Computed values

Within HSE06@PBE, the (010) surface of orthorhombic sodium metaaluminate (Pna2₁, No. 33) (3.5 Å thick film) is found to have an ionization potential of 6.66 eV.